{"formula": "amorphous Si4O5N2", "case": "reaction Si-N + H2O → Si-OH + H-N of one molecule with one Si-N bond, mean over 3 typical bonds", "xc": "PBE0-D3(BJ) on r2SCAN+rVV10 geometries", "remark": "the same calculation in r2SCAN+rVV10 missed its lab check on reaction energies; a learned potential made the glass; at some sites the attacked bond doesn't fully break", "reaction energy (from the free gas and the empty glass, negative if favourable) [eV]": 0.52}
{"formula": "H2O2 on an initially clean (110) surface of InP", "case": "coverage 0.68 per nm², reacted: split into O (on P) and OH2 (on In), 1 O-O and 1 O-H bonds opened and 1 O-H bond formed", "xc": "r2SCAN+rVV10", "remark": "this method missed its lab check; other products may be lower", "reactive adsorption energy from the gas (negative if exothermic) [eV]": -4.28}
{"formula": "2H-MoSe2 (P63/mmc) with Ta on 4.17% of the Mo sites (6.7×10²⁰ cm⁻³)", "case": "bulk layered crystal, periodic array of neutral dopants, at the undoped r2SCAN+rVV10 lattice, no spin-orbit coupling", "xc": "LAK on r2SCAN+rVV10 geometries", "remark": "not checked against measurements", "number of free holes per dopant": 1}
{"formula": "x = 1.5 composition of a-SiOₓ modeled by Si44O66", "case": "reaction Si-O + H2O → Si-OH + H-O of one molecule with one Si-O bond, for a single 1.65 Å bond selected for its low transition-state energy, attacked Si coordinated by 3 O and 1 Si, leaving O by 2 Si, Si–O–Si angle 121°", "xc": "rev-vdW-DF2 on r2SCAN+rVV10 geometries", "remark": "not checked against measurements; the glass is a bond-switching model", "energy of the molecule beside the bond before it reacts (relative to the free gas and the empty glass) [eV]": -0.41}
{"formula": "a-InZnO (In:Zn = 1:5)", "case": "Zn atom (bonded to 4 O; 3.47 Å from the defect) at interstitial H (charge +1; as a hydroxyl; nearest metals Zn at 2.4 Å, Zn at 2.4 Å, Zn at 2.4 Å, Zn at 2.5 Å and Zn at 2.5 Å)", "xc": "LAK on r2SCAN geometries", "remark": "such values missed their lab check; a learned potential made the glass", "quadrupole coupling C_Q of ⁶⁷Zn [MHz]": -17.3}
{"formula": "loss of one O atom from adsorbed MoO3 to the Mo(110) surface, leaving MoO2* and O*", "xc": "optB88-vdW//rev-vdW-DF2", "remark": "the same calculation in rev-vdW-DF2 missed its lab check", "activation barrier from the adsorbed reactant [eV]": 0.29, "energy of the transition state relative to the gas-phase reactant [eV]": -5.87}
{"formula": "amorphous In-Ga-Zn oxide (In:Ga:Zn = 4:2:3)", "case": "In atom (bonded to 5 O; 3.90 Å from the defect) at interstitial H (charge -1; as H on metal; nearest metals In at 1.7 Å, In at 2.4 Å, In at 3.1 Å, Zn at 3.3 Å and Zn at 3.6 Å)", "xc": "LAK on r2SCAN geometries", "remark": "such values missed their lab check, which had only other elements; a learned potential made the glass; usually not the lowest form at this charge", "quadrupole coupling C_Q of ¹¹⁵In [MHz]": -214}
{"formula": "freestanding (110)-oriented tetragonal HfO2 (P42/nmc) thin film with a thickness of 4 cation layers", "case": "hkl in the 3.6 × 3.6 × 5.2 Å cell setting, 2 H2O/26 Å² adsorbed on each face", "xc": "r2SCAN+rVV10", "remark": "not checked against measurements; sensitive to the arrangement of H", "magnitude of the difference between its faces' vacuum levels [eV]": 0.00}
{"formula": "gas-phase ion-pair formation e⁻ + CoCp(CO)(N2) → CoCp(CO)⁻ + N2⁺ + e⁻", "xc": "r2SCAN-D4//ωB97X-D3(BJ)", "remark": "not checked against measurements; the double hybrid and the other functionals disagree; a ground state's spin is unsure", "thermochemical threshold energy at 0 K [eV]": 15.26}
{"formula": "a-Si3N4 with 4.3 NH2/nm² and 4.3 NH/nm²", "case": "bis(ethylcyclopentadienyl)ruthenium adsorbed on a full inhibitor layer of dichlorodimethylsilane (bound by SiMe2Cl2 + H* → SiC2H6Cl* + HCl; 2.6 per nm²), less one molecule per cell,, 1.16 nm² slab cell, gas phase at 10 Pa", "xc": "transition-state theory on r2SCAN+rVV10", "remark": "not checked against measurements; one patch of a glass that a learned potential made; the slab has a lower form; with estimated vibrations", "log10 of the equilibrium fractional coverage by the intact molecule, ignoring reactions (250 °C)": -6.3}
{"formula": "amorphous InGaZnO4 with a low mass density of 4.75 g cm⁻³", "case": "O atom (bonded to 1 In, 1 Ga and 1 Zn; 3.66 Å from the defect) at interstitial H (charge -1; as a hydroxyl; nearest metals Ga at 2.3 Å, In at 2.6 Å, Zn at 3.0 Å, Ga at 3.1 Å and In at 3.1 Å)", "xc": "LAK on r2SCAN geometries", "remark": "such values missed their lab check; a learned potential made the glass; metals trap two of the electrons, and in HSE06 such forms are almost never as stable as charge +1", "quadrupole coupling C_Q of ¹⁷O [MHz]": 4.65}
{"formula": "the reaction SiCl3OH* → SiCl2OH* + Cl* on Si-terminated Mo3Si(110)", "xc": "optB88-vdW//rev-vdW-DF2", "remark": "not checked against measurements", "reaction energy (each species adsorbed separately) [eV]": -0.87}
{"formula": "Si(001)-(2×1):Cl with a single P atom directly beneath the reaction site", "case": "reaction SiH4(g) + Cl* → H* + SiH3Cl(g) (exchange with a surface group; the two bonds swap partners) at a surface Si atom, 2.36 nm² supercell", "xc": "r2SCAN+rVV10", "remark": "not checked against measurements; includes a rearrangement after desorption", "overall barrier (largest rise from any state to a later one, desorption included) [eV]": 1.54}
{"formula": "gaseous Mo(MeCp)(CO)⁺", "case": "cation of: carbonyl(methylcyclopentadienyl)molybdenum", "xc": "ωB97M-V//ωB97X-D3(BJ)", "ground-state spin multiplicity": 3}
{"formula": "CrB-type VB", "xc": "PBEsol + Boltzmann transport", "remark": "the same calculation in r2SCAN missed its lab check", "phonon-limited resistivity at 373 K (along a) [μΩ cm]": 16.5, "phonon-limited resistivity at 373 K (along b) [μΩ cm]": 11.0, "phonon-limited resistivity at 373 K (along c) [μΩ cm]": 11.2, "phonon-limited resistivity at 373 K (averaged over directions) [μΩ cm]": 12.4}
{"formula": "elementary step MoNI2* → MoNI* + I* on β-Mo2N(001) (Mo/N termination)", "xc": "rev-vdW-DF2", "remark": "this method missed its lab check; the saddle has no imaginary mode on a rigid slab", "activation barrier from the adsorbed reactant [eV]": 0.01}